First-principles data

Within r2SCAN, GdScCu8Ga2 (P-4m2, No. 115) is found to have a density of states within about 0.4 eV of the Fermi level of 0.211 states/eV per atom, a spin polarisation near the Fermi level of -4.24 % and a largest spin moment on one atom of 6.813 μB.

Within LDA, S substituting for Se (site 2 of 4) in 6R-TaSe2 (R3m) (1 in 16) is found to have a density of states within about 0.4 eV of the Fermi level of 0.527 states/eV per atom.

Within rVV10, S substituting for Te (site 1 of 2) in SnTe2 (P63mc) (1 in 16) (remark: doubtful: it relaxed to a cell whose proportions differ from the given one's by over 8%) is found to have a density of states within about 0.4 eV of the Fermi level of 0.652 states/eV per atom.

Within PBEsol, MgRh4In3 (I4/mmm, No. 139) is found to have a density of states within about 0.4 eV of the Fermi level of 0.263 states/eV per atom, a shear modulus (Hill average) of 80.44 GPa, a Young's modulus (Hill average) of 207.6 GPa, an elastic constant C11 of 282.9 GPa, an elastic constant C12 of 88.39 GPa and an elastic constant C13 of 124.7 GPa.

Within N12, Ti substituting for Ta in HfTa2Nb3N6 (P-6m2) (1 in 8) is found to have a density of states within about 0.4 eV of the Fermi level of 0.255 states/eV per atom.

A neutral Zn vacancy (5-fold site) in Ca2Zn3GaGe4 (P-4m2) (30-atom cell) was studied in r2SCAN, where its density of states within about 0.4 eV of the Fermi level equals 0.250 states/eV per atom.

Within PBEsol, a neutral O interstitial (O(i)) in FeAg2CuO4 (P2/m, No. 10) (32-atom cell) (remark: doubtful: the moment doesn't fit the electron count, so bands are partly filled on this k-mesh) is found to have a density of states within about 0.4 eV of the Fermi level of 0.552 states/eV per atom, a spin polarisation near the Fermi level of -15.96 %, a net spin moment of the cell of 7.435 μB and a largest spin moment on one atom of 3.318 μB.

A Bi dopant on a Sn site (Bi(Sn)) (site 1 of 2) in a sheet of Sn3Se4 (1 in 12) was studied in HSE06 (remark: doubtful: the cells may differ in a second way, such as a distortion that only some of them made, so their differences needn't come from the stated change), where its density of states within about 0.4 eV of the Fermi level equals 0.348 states/eV per atom.

A Nb dopant on a vanadium site (Nb(V)) in V2MoCo (Fm-3m, No. 225) (1 in 16) was studied in r2SCAN, where its density of states within about 0.4 eV of the Fermi level equals 0.766 states/eV per atom, its spin polarisation near the Fermi level equals 41.77 %, its net spin moment of the cell equals 8.014 μB and its largest spin moment on one atom equals 1.373 μB.

A neutral Al-on-Ir antisite (Al(Ir)) in Ir2Cu3Al5 (C2/m, No. 12) (30-atom cell) was studied in r2SCAN, where its density of states within about 0.4 eV of the Fermi level equals 0.258 states/eV per atom.

A Se dopant on a Te site (Se(Te)) in Pd2BiTe3 (P-3m1, No. 164) (1 in 18) was studied in TM, where its density of states within about 0.4 eV of the Fermi level equals 0.496 states/eV per atom.

Ca2Y4AlGaO2 (I4/mmm, No. 139) was studied in r2SCAN, where its density of states within about 0.4 eV of the Fermi level equals 0.411 states/eV per atom, its shear modulus (Hill average) equals 58.05 GPa, its Young's modulus (Hill average) equals 139.9 GPa, its energy of mixing from CaY2AlO and CaY2GaO in the P4/mmm structure equals -0.112 meV/atom, its Poisson's ratio (Hill average) equals 0.205 and its longitudinal speed of sound in a polycrystal equals 5.923 km/s.

Nb substituting for Sc (8-fold site) in Sc5Si3 (P63/mcm) (1 in 30) was studied in SOGGA, where its density of states within about 0.4 eV of the Fermi level equals 0.720 states/eV per atom.

Pt6Pd2Cu (P-6m2, No. 187) was studied in r2SCAN, where its density of states within about 0.4 eV of the Fermi level equals 1.205 states/eV per atom.

A Ga dopant on a B site (Ga(B)) (5-fold site) in Sr3Rh8B6 (Fmmm, No. 69) (1 in 12) was studied in r2SCAN, where its density of states within about 0.4 eV of the Fermi level equals 0.270 states/eV per atom.

A neutral Ni-site vacancy (V(Ni)) in Y2Ni3Cu (P63/mmc, No. 194) (36-atom cell) was studied in HSE06, where its density of states within about 0.4 eV of the Fermi level equals 0.417 states/eV per atom.

Within r2SCAN, Cr3Si-type Ti3Pt is found to have a density of states within about 0.4 eV of the Fermi level of 1.165 states/eV per atom.

Within r2SCAN, a Cd dopant on a Cu site (Cd(Cu)) in copper germanium telluride (Cu2GeTe3) (Imm2, No. 44) (10% Cd) is found to have a density of states within about 0.4 eV of the Fermi level of 0.198 states/eV per atom.

Mg3La4Ag (P4/mmm, No. 123) was studied in HSE06, where its density of states within about 0.4 eV of the Fermi level equals 0.805 states/eV per atom.

Mg2PdNi (P4/mmm, No. 123) was studied in r2SCAN, where its density of states within about 0.4 eV of the Fermi level equals 0.359 states/eV per atom.

Within r2SCAN, a Mg dopant on an Ir site (Mg(Ir)) in A15 Cr3Ir (12.5% Mg) is found to have a density of states within about 0.4 eV of the Fermi level of 1.192 states/eV per atom.

A neutral Ga-on-Zr antisite (Ga(Zr)) in LaZr2Ga2 (I4/mmm, No. 139) (25-atom cell) was studied in HSEsol, where its density of states within about 0.4 eV of the Fermi level equals 0.770 states/eV per atom.

A neutral As vacancy (site 2 of 2) in Y4BiAs2Se (P2/m) (32-atom cell) was studied in PBEsol, where its density of states within about 0.4 eV of the Fermi level equals 0.313 states/eV per atom.

Within PBEsol, Zr3Ti5Co2Ag6 (I4mm) (remark: doubtful: it relaxed to a cell whose proportions differ from the given one's by over 8%) is found to have a density of states within about 0.4 eV of the Fermi level of 1.143 states/eV per atom, a spin polarisation near the Fermi level of 2.10 %, a largest spin moment on one atom of 0.460 μB and an energy of mixing from Ti4CoAg3 and Zr4CoAg3 in the P4/mmm structure of -2.087 meV/atom.